DFT results

We ran rev-vdW-DF2 on Ni(acac) adsorbed on Al-terminated Ni2Al3(10-11) (acac: acetylacetonate) (remark: this method missed its lab check) and found that its formation energy (against Ni(s), CH4(g), H2O(g) and H2(g)) is 2.08 eV.
When a Ga atom (neighbours O at 1.86, 1.94, 1.95 and 2.01 Å; H at 1.71 Å; nearest metal Zn at 2.87 Å; 1.71 Å from the defect) at an O vacancy holding one H (charge -1; as H on metal; the missing O was bonded to 2 In and 1 Ga; nearest metals Ga at 1.6 Å, In at 1.6 Å, In at 2.8 Å, Ga at 3.2 Å and Zn at 3.5 Å) in amorphous In-Ga-Zn-O (In:Ga:Zn = 2:1:2) is calculated with HSE06 ΔSCF on r2SCAN geometries (remark: not checked against measurements; a learned potential made the glass; it may ionize in a larger cell; metals trap two of the electrons, and in HSE06 such forms are almost never as stable as charge +1; without the cell's charged background, about 0.2 eV higher per unit of positive charge), the core-level Ga 2p binding-energy shift (relative to its element's mean in the defect-free film) is -0.29 eV.
We ran RPBE-D3//r2SCAN+rVV10 on BF3 on fluorinated bixbyite In2O3(111) (3.4 bridging F/nm²) (non-dissociative adsorption, θ = 0.56 nm⁻²) (remark: not checked against measurements) and found that its adsorption energy (negative if bound) is -0.99 eV.
When an O vacancy with added H near the interface of HfO2/SiO2 on Si(001) (model 2) (0.0 Å into the Si from interface 1, the upper (001) face of Si against SiO2) is calculated with HSE06 (remark: one site in one model; shallow levels aren't counted), the stable charge with the Fermi level at the VBM of Si is 1 e and the stable charge with the Fermi level at the CBM of Si is -1 e.